Simulation summary

r²SCAN+rVV10 run on BiCs3Se4 (space group Pnma) finished: volume per atom = 43 A^3/atom